DFT results

PET-OMat-S+D3(BJ) (machine-learned potential) run on Sn5GeSe12 (space group C2) finished: ΔEf = -0.25 eV atom⁻¹
HSE06 run on TiAuAl (space group I4mm) (remark: doubtful: it includes the strain energy of another functional's geometry) finished: ΔEf = -0.45 eV atom⁻¹
r2SCAN-L run on W2MoVS8 (space group Imm2), As-on-S substitution (site 3 of 4), site fraction 1/16 finished: DOS within ~0.4 eV of EF = 0.445 states/eV per atom
PBEsol+D3 run on Mg2Cd2ZnS5 (space group Cm), (010) surface, 4.0 Å slab finished: conduction band minimum below the vacuum level = 3.15 eV
r²SCAN run on Ca6Mg2O (space group Fm-3m) finished: DOS within ~0.2 eV of EF = 0.723 states/eV per atom
PBEsol run on LiFeSnPbO6 (space group R3) (remark: doubtful: the cell and its end members may not have kept one structure) finished: energy relative to the composition-weighted average of LiFePb2O6 and LiFeSn2O6 in their R3 forms = -18.56 meV atom⁻¹
r2SCAN+D4 run on CsNaTe (space group P4/nmm), (100) surface, 13.1 Å slab finished: ionization energy = 3.92 eV
PBEsol run on MoAl (space group Fd-3m), (001) surface, 6.2 Å film finished: E_surf = 2.46 J/m2
PBEsol run on Al5AsTe2Se2 (space group Immm) finished: atomic volume = 21.2 Å³/atom
PBEsol run on GdTlTe2 (space group R-3m) finished: atomic volume = 33.4 Å³/atom
WC run on Hf6VAs2 (space group P-62m) finished: theoretical VBM–CBM gap = 0.00 eV
r²SCAN run on NbSn2S6 (space group P-31m), ultrathin sheet, layer count 1 (remark: doubtful: it includes the strain energy of another functional's geometry) finished: ΔEf = -0.67 eV atom⁻¹